{"compound": "rhombohedral Al4C3", "space_group": "R-3m", "system": "+1.2% uniaxial strain along [11-20]", "method": "r2SCAN", "energy relative to the unstrained cell [meV/atom]": 1.496, "uniaxial stress, positive in tension [GPa]": 3.529}
{"compound": "CuInSn", "space_group": "P42/mmc", "method": "PET-MAD-S 1.6 (machine-learned potential)", "shear modulus (Hill average) [GPa]": 21.56, "Young's modulus (Hill average) [GPa]": 58.01, "elastic constant C11 [GPa]": 88.56, "elastic constant C12 [GPa]": 53.58, "elastic constant C13 [GPa]": 43.89, "elastic constant C33 [GPa]": 101.6}
{"compound": "CuZn2Al", "space_group": "#119", "method": "PET-OMat-S (machine-learned potential)", "bulk modulus [GPa]": 92}
{"compound": "Ta2CrIr", "space_group": "#123", "system": "P = 8 GPa", "method": "MACE-MPA-0 (machine-learned potential)", "lowest optical phonon at the zone centre (negative if imaginary) [cm⁻¹]": 92.65}
{"compound": "Ti3Ni3GeSi2", "space_group": "#189", "method": "MS2", "density of states within about 0.2 eV of the Fermi level [states/eV per atom]": 0.561}
{"compound": "In2CN2O2", "space_group": "#194", "method": "PBEsol", "lowest optical phonon at the zone centre (negative if imaginary) [cm⁻¹]": 20.33, "mean electronic relative permittivity": 4.914, "long-wavelength refractive index (mean over directions)": 2.217, "birefringence (extraordinary less ordinary index)": 0.468}
{"compound": "VCuAl", "space_group": "I4mm", "method": "PBEsol", "density of states within about 0.2 eV of the Fermi level [states/eV per atom]": 0.541, "mean Fermi velocity [10⁵ m/s]": 3.301, "shear modulus (Hill average) [GPa]": 74.30, "Young's modulus (Hill average) [GPa]": 192.8, "elastic constant C11 [GPa]": 259.5, "elastic constant C12 [GPa]": 80.86}
{"compound": "La6Te4SO", "space_group": "#12", "system": "P = 4 GPa", "method": "HSE06", "density of states within about 0.4 eV of the Fermi level [states/eV per atom]": 0.423}
{"compound": "Sr2TaNbF14", "space_group": "#6", "method": "r2SCAN", "hole mass (harmonic mean over directions) [m_e]": 4.082, "highest zone-centre vibration of the computed cell [cm⁻¹]": 658.9}
{"compound": "Ti2Sn3S7Se3", "space_group": "#156", "system": "uniaxially strained by +0.75% along [11-20]", "method": "rVV10", "remark": "doubtful: the cells may differ in a second way, such as a distortion that only some of them made, so their differences needn't come from the stated change", "energy relative to the unstrained cell [meV/atom]": 0.324}
{"compound": "CsRbAuBr", "space_group": "F-43m", "method": "r2SCAN", "lowest optical phonon at the zone centre (negative if imaginary) [cm⁻¹]": 50.91}
{"compound": "Ti3SO5", "space_group": "#157", "method": "r²SCAN+D3(BJ)", "remark": "doubtful: two programs disagree under rVV10", "lowest optical phonon at the zone centre (negative if imaginary) [cm⁻¹]": -28.03}